Calculated properties

Compound & Space group & System & Theory & Remark & Result & observed \\
\hline
trigonal HfZr2N3 & P-3m1 & - & WC & - & density of electronic states g(E) within roughly 0.2 eV on either side of the Fermi level 0.310 states/eV per atom & - \\
tetragonal lanthanum nickel borocarbide (LaNi2B2C) & I4/mmm & - & RPBE & doubtful: it includes the strain energy of another functional's geometry & formation energy -0.43 eV atom⁻¹ & - \\
rhombohedral VAlO3 & R32 & ε_[11-20] = +3%, uniaxial & GGA-PBEsol & - & density of electronic states g(E) within roughly 0.2 eV on either side of the Fermi level 0.481 states/eV per atom; spin polarisation in the vicinity of the Fermi level 99.98 %; largest on-site spin moment 1.456 μB; E(ε) − E(0) 7.133 meV atom⁻¹; σ_uniaxial (tensile > 0) 8.534 GPa & - \\
WMo2ReS8 & Imm2 & - & PBE+D3(BJ) & - & unit-cell edge length a 3.140 Å; cell parameter along the b axis 24.11 Å; unit-cell edge length c 5.445 Å; crystallographic density Dx 6.595 g/cm^3; average nearest-neighbour interatomic distance 2.395 Å; shortest Mo–neighbor distance in the first coordination shell 2.398 Å & - \\
Li6NBr3 & C2/m & - & SevenNet-l3i5+D3(BJ) (machine-learned potential) & - & total energy with respect to the I4/m structure 5.99 meV atom⁻¹ & - \\
AlN & P63/mmc & - & GW (G₀W₀@PBE) & - & computed VBM–CBM gap 3.26 eV & AlN (phase not stated): band gap = 6.0 eV (gate dielectric) \\
CdH2O2 & - & nanosheet & LDA+U & doubtful & direction-averaged hole mass mh (harmonic mean) 1.187 mₑ & - \\
PtNiGe3 & P3m1 & - & GGA-PBEsol & - & formation energy -0.18 eV atom⁻¹ & - \\